At the HSE06 on r2SCAN geometries level, a Zn atom (bonded to 4 O at 1.87 to 2.14 Å) in amorphous InGaZnO4 quenched at 270 K/ps (defect-free, melt-quenched sample 5) (remark: such values missed their lab check; a learned potential made the glass) shows a C_Q(⁶⁷Zn) of 30.7 MHz.